1. a single Co adatom on Cu(111) with Al in a quarter of its top layer: transition-state theory on r2SCAN+rVV10 (remark: not checked against measurements; the added element's arrangement is assumed) hopping rate per path in the easiest direction at 25 °C 6.2e+07 s⁻¹, hopping rate per path in the easiest direction at 100 °C 5.2e+08 s⁻¹, hopping rate per path in the easiest direction at 250 °C 5.9e+09 s⁻¹, hopping rate per path in the easiest direction at 400 °C 2.2e+10 s⁻¹
2. isolated Mo adatom on Ru(0001) with 25% Ti in the top layer: transition-state theory on RPBE with r2SCAN+rVV10's prefactor (remark: not checked against measurements; the added element's arrangement is assumed) hopping rate per path in the easiest direction at 25 °C 3.3e-13 s⁻¹, hopping rate per path in the easiest direction at 100 °C 3.6e-08 s⁻¹, hopping rate per path in the easiest direction at 250 °C 0.020 s⁻¹, hopping rate per path in the easiest direction at 400 °C 31 s⁻¹
3. isolated Ru adatom on Ta(110) with 25% Pd in the top layer: transition-state theory on PBEsol with r2SCAN+rVV10's prefactor (remark: not checked against measurements; the added element's arrangement is assumed) hopping rate per path in the easiest direction at 25 °C 9e-07 s⁻¹, hopping rate per path in the easiest direction at 100 °C 0.0045 s⁻¹, hopping rate per path in the easiest direction at 250 °C 75 s⁻¹, hopping rate per path in the easiest direction at 400 °C 16000 s⁻¹
4. a single Al adatom on W(110): transition-state theory on PBEsol with r2SCAN+rVV10's prefactor (remark: the same calculation in r2SCAN+rVV10 missed its lab check on barriers) hopping rate per path in the easiest direction at 25 °C 2100 s⁻¹, hopping rate per path in the easiest direction at 100 °C 160000 s⁻¹, hopping rate per path in the easiest direction at 250 °C 2.3e+07 s⁻¹, hopping rate per path in the easiest direction at 400 °C 3.5e+08 s⁻¹